{"compound": "ordered MgS0.5Se0.5", "space_group": "#166", "system": "at 2.5 GPa", "method": "DFT-PBEsol", "volume [Å^3/atom]": 18.2}
{"compound": "Pd2Cd3", "space_group": "#164", "method": "DFT-HSE06", "lowest Γ-point phonon frequency excluding acoustic modes (imaginary reported as negative) [1/cm]": 80.90}
{"compound": "SrAl2C2", "space_group": "#164", "method": "DFT-r2SCAN", "stiffness matrix element C13 [GPa]": 47.20, "stiffness matrix element C33 [GPa]": 269.8, "stiffness matrix element C44 [GPa]": 101.0, "Poisson's ratio from the Hill-averaged bulk and shear moduli": 0.158, "longitudinal sound velocity v_l (polycrystalline) [km/s]": 8.279, "transverse acoustic velocity v_T in polycrystalline form [km/s]": 5.277}
{"compound": "KRbLi2S2", "space_group": "P4mm", "method": "DD-RSH-CAM", "calculated direct gap E_g,dir [eV]": 4.949}
{"compound": "CoAgTe4", "space_group": "P2/m", "system": "at 0.5 GPa", "method": "DFT-PBEsol", "volume [Å^3/atom]": 23.7}
{"compound": "Ti2GaGe3", "space_group": "#38", "method": "DFT-r2SCAN", "unit cell dimension a [Å]": 3.668, "b-axis lattice constant [Å]": 3.660, "c [Å]": 14.18, "mass per unit volume [g/cm³]": 6.685, "mean nearest-neighbour distance [Å]": 2.607, "shortest Ge–X distance (X in the first shell) [Å]": 2.589}
{"compound": "Cd6S5Te", "space_group": "#156", "method": "EV93", "orientationally averaged effective hole mass (harmonic average) [m0]": 0.379}
{"compound": "ZnCd3Te3S", "space_group": "#8", "method": "r2SCAN+D3(BJ)-ATM", "remark": "doubtful: it includes the strain energy of another functional's geometry", "formation enthalpy [eV/atom]": -0.60}
{"compound": "NiCd2Zn3O6", "space_group": "#146", "method": "DFT-PBEsol", "formation enthalpy [eV/atom]": -1.10}
{"compound": "Li2MgPbSe3S", "space_group": "P1", "method": "DFT-r2SCAN", "total (electronic + ionic) dielectric constant": 8.9}
{"compound": "Sc4Te3SeS3", "space_group": "#5", "method": "DD-r2SCANH", "calculated energy band gap [eV]": 1.69}
{"compound": "ordered AlP0.8As0.2", "space_group": "#119", "method": "PET-OMAD-S (machine-learned potential)", "volume [Å^3/atom]": 20.9}